DFT results

Formula  Space group  Case  Functional  Remark  Result
bilayer of H-WSTe (Te-W-S from the bottom) on MoSe2 in AbA BcB stacking  -  sites lettered from the bottom, anions in capitals, strained to a common lattice  r²SCAN+rVV10  not checked against measurements  calculated band gap E_g 0.49 eV
tantalum (Ta)  Im3̄m  random distribution of interstitial hydrogen, 3.0 per 100 lattice sites, atoms at rest, averaged over directions  PBEsol + Kubo-Greenwood  not checked against measurements  residual electrical resistivity 2.3 μΩ-cm; residual resistivity per unit defect concentration 0.77 μΩ cm per % of sites
bare C54-TiSi2(001)  -  reaction MoO2Cl2 → MoO2Cl* + Cl* at a full inhibitor layer of pyridine (bound by pyridine → C5H4N* + H*; 3.8 per nm²), less one molecule per cell,, 1.57 nm² cell  optB88-vdW//r²SCAN+rVV10  not checked against measurements; other bonds change too; the slab has a lower form  energy of the adsorbed products relative to the separated reactants -4.63 eV
anatase titanium dioxide  I4₁/amd  Fe on the Ti site (Fe_Ti), charge -1, spin 5/2, about D2d symmetry, nucleus: O with 2 Ti at 1.88 to 1.95 Å and 1 Fe at 1.98 Å, 1.98 Å from the atom with the most spin, mean of 4 alike  r²SCAN on HSE06 geometries  -  nuclear quadrupole coupling constant of ¹⁷O -1.39 MHz; Voronoi spin population of the atom 0.104 electrons
structurally amorphous TaN  -  melt-quenched  PBEsol  a learned potential made the glass  shortest N–N distance 2.37 Å; closest N···Ta contact 1.90 Å; shortest Ta–Ta distance 2.60 Å
dissociative electron attachment to gas-phase NiF producing Ni⁻ and F  -  -  B2GP-PLYP-D3(BJ)//ωB97X-D3(BJ)  not checked against measurements  thermochemical onset at 0 K 3.33 eV
gas-phase dissociative electron attachment e⁻ + CuMe → Cu + CH3⁻  -  -  CCSD(T)//ωB97X-D3(BJ)  not checked against measurements  thermochemical onset at 0 K 2.44 eV
α-quartz silica  P3₂21  Si vacancy (V_Si), net spin 0 μB at charge -2 and 1 μB at charge -3  DD-r²SCAN  a lower electronic state was found; an unsure charge correction; one vibration describes it poorly; such barriers missed their lab check, and real ones can be far lower  classical barrier for electron capture at charge state -2 (configuration-coordinate diagram) 0.10 eV; Marcus barrier for conduction-band electron capture by the -2 charge state 0.06 eV